Calculated properties

Crystal	Symmetry	Functional	Cell volume per atom [Å^3/atom]
ScZrCu2As3	P63mc, hexagonal	r2SCAN	18